amorphous In-Zn oxide (In:Zn = 1:1), O atom (bonded to 2 In and 2 Zn at 1.91 to 2.28 Å), defect-free, quenched sample 2 by HSE06 on r2SCAN geometries (remark: such values missed their lab check; a learned potential made the glass) => ¹⁷O quadrupole coupling constant (C_Q) -2.74 MHz
low-density a-InGaZnO₄ (ρ = 5.53 g/cm³), O atom (bonded to 3 In and 1 Ga at 1.97 to 2.34 Å), quenched structure 5, no defects by r2SCAN with semicore states (remark: such values missed their lab check; a learned potential made the glass) => ¹⁷O quadrupole coupling constant (C_Q) 2.15 MHz
non-crystalline In-Ga oxide of metal composition In:Ga = 3:1, O atom (bonded to 2 In and 2 Ga; to 1 In and 2 Ga without the defect; 3.50 Å from the defect) at an O vacancy (charge +2; the missing O was bonded to 1 In and 2 Ga; nearest metals Ga at 2.0 Å, Ga at 2.1 Å, In at 2.2 Å, Ga at 3.2 Å and In at 3.2 Å) by r2SCAN (remark: such values missed their lab check; a learned potential made the glass) => ¹⁷O quadrupole coupling constant (C_Q) -2.74 MHz, quadrupolar asymmetry 0.35
amorphous In-Ga-Zn oxide (In:Ga:Zn = 5:1:3), O atom (bonded to 1 In and 2 Ga at 1.85 to 2.20 Å), defect-free, quenched sample 2 by r2SCAN with semicore states (remark: such values missed their lab check; a learned potential made the glass) => ¹⁷O quadrupole coupling constant (C_Q) 4.88 MHz
a-InGaZnO (In:Ga:Zn = 1:4:1), O atom (bonded to 3 Ga at 1.83 to 2.15 Å), quenched structure 2, no defects by r2SCAN with semicore states (remark: such values missed their lab check; a learned potential made the glass) => ¹⁷O quadrupole coupling constant (C_Q) 4.56 MHz
amorphous Ga-Zn oxide (Ga:Zn = 5:1), O atom (bonded to 2 Ga and 1 Zn; 3.38 Å from the defect) at an O vacancy (charge 0; the missing O was bonded to 3 Ga; nearest metals Ga at 1.5 Å, Ga at 1.9 Å, Ga at 2.5 Å, Ga at 3.1 Å and Ga at 3.5 Å) by LAK on r2SCAN geometries (remark: such values missed their lab check; a learned potential made the glass) => ¹⁷O quadrupole coupling constant (C_Q) 5.09 MHz
a-InGaZnO (In:Ga:Zn = 1:3:2), O atom (bonded to 1 In, 1 Ga and 1 Zn; 3.25 Å from the defect) at interstitial H (charge +1; as a hydroxyl; nearest metals Ga at 2.5 Å, Zn at 2.6 Å, Zn at 2.6 Å, Zn at 2.7 Å and Zn at 2.7 Å) by LAK on r2SCAN geometries (remark: such values missed their lab check; a learned potential made the glass) => ¹⁷O quadrupole coupling constant (C_Q) 4.97 MHz
non-crystalline In-Zn oxide of metal composition In:Zn = 1:3, O atom (bonded to 1 In and 3 Zn at 1.96 to 2.13 Å) (the higher in coupling of 2 such), quenched structure 4, no defects by HSE06 on r2SCAN geometries (remark: such values missed their lab check; a learned potential made the glass) => ¹⁷O quadrupole coupling constant (C_Q) 2.81 MHz
a-InGaZnO (In:Ga:Zn = 2:1:2), O atom (bonded to 2 Ga and 2 Zn; 2.86 Å from the defect) at an O vacancy holding two H (charge 0; as two H on metals; the missing O was bonded to 3 In and 1 Ga; nearest metals Ga at 1.9 Å, In at 2.3 Å, In at 2.6 Å, In at 2.6 Å and Ga at 3.3 Å) by HSE06 on r2SCAN geometries (remark: such values missed their lab check; a learned potential made the glass) => ¹⁷O quadrupole coupling constant (C_Q) 2.46 MHz
a-InGaZnO (In:Ga:Zn = 1:2:1), O atom (bonded to 1 In, 2 Ga and 1 Zn; 2.88 Å from the defect) at interstitial H (charge -1; as H on metal; nearest metals Ga at 1.5 Å, Ga at 2.7 Å, In at 2.8 Å, Ga at 3.0 Å and Ga at 3.0 Å) by LAK on r2SCAN geometries (remark: such values missed their lab check; a learned potential made the glass; usually not the lowest form at this charge; includes a lasting rearrangement of the glass; the sign means little, as η is near 1) => ¹⁷O quadrupole coupling constant (C_Q) -2.05 MHz
amorphous In-Ga-Zn oxide (In:Ga:Zn = 4:2:3), O atom (neighbours Zn at 2.04 Å (which has 4 O), In at 2.16 Å (5 O), In at 2.25 Å (5 O), In at 2.27 Å (6 O); 2.88 Å from the defect) at an O vacancy (charge 0; the missing O was bonded to 2 In and 2 Ga; nearest metals Ga at 1.5 Å, Ga at 1.9 Å, In at 2.4 Å, In at 2.5 Å and Zn at 3.5 Å) by HSE06 on r2SCAN geometries (remark: such values missed their lab check; a learned potential made the glass; it may ionize in a larger cell) => ¹⁷O quadrupole coupling constant (C_Q) -2.11 MHz, quadrupolar asymmetry 0.45
amorphous In-Ga-Zn oxide (In:Ga:Zn = 10:1:1), O atom (bonded to 3 In and 1 Zn; 3.96 Å from the defect) at interstitial H (charge +1; as a hydroxyl; nearest metals In at 2.5 Å, In at 2.6 Å, In at 2.6 Å, In at 2.9 Å and In at 3.1 Å) by LAK on r2SCAN geometries (remark: such values missed their lab check; a learned potential made the glass) => ¹⁷O quadrupole coupling constant (C_Q) -1.37 MHz
a-InGaZnO (In:Ga:Zn = 2:1:1), O atom (bonded to 2 In and 1 Ga; 2.47 Å from the defect) at an O vacancy (charge 0; the missing O was bonded to 1 In and 2 Ga; nearest metals Ga at 1.6 Å, Ga at 1.6 Å, In at 2.1 Å, Zn at 3.2 Å and In at 3.2 Å) by r2SCAN (remark: such values missed their lab check; a learned potential made the glass) => ¹⁷O quadrupole coupling constant (C_Q) 5.20 MHz, quadrupolar asymmetry 0.67
a-InGaZnO (In:Ga:Zn = 2:3:1), O atom (bonded to 1 In, 1 Ga and 1 Zn; 3.37 Å from the defect) at interstitial H (charge -1; as H on metal; nearest metals In at 1.8 Å, In at 2.1 Å, Ga at 2.9 Å, In at 3.0 Å and Ga at 3.4 Å) by r2SCAN (remark: such values missed their lab check; a learned potential made the glass; usually not the lowest form at this charge) => ¹⁷O quadrupole coupling constant (C_Q) 5.37 MHz, quadrupolar asymmetry 0.84
a-InGaZnO (In:Ga:Zn = 1:3:6), O atom (bonded to 1 Ga and 3 Zn; 2.84 Å from the defect) at interstitial H (charge -1; as H on metal; nearest metals Ga at 1.6 Å, Ga at 2.3 Å, Zn at 2.6 Å, Zn at 3.1 Å and Zn at 3.3 Å) by r2SCAN (remark: such values missed their lab check; a learned potential made the glass; usually not the lowest form at this charge) => ¹⁷O quadrupole coupling constant (C_Q) 3.03 MHz, quadrupolar asymmetry 0.70
a-InGaZnO (In:Ga:Zn = 4:1:1), O atom (bonded to 3 In and 1 Zn; 2.61 Å from the defect) at an O vacancy holding one H (charge -1; as H on metal; the missing O was bonded to 2 In, 1 Ga and 1 Zn; nearest metals Zn at 1.8 Å, In at 1.8 Å, Zn at 2.5 Å, In at 2.7 Å and In at 3.5 Å) by LAK on r2SCAN geometries (remark: such values missed their lab check; a learned potential made the glass; it may ionize in a larger cell; metals trap two of the electrons, and in HSE06 such forms are almost never as stable as charge +1) => ¹⁷O quadrupole coupling constant (C_Q) 2.22 MHz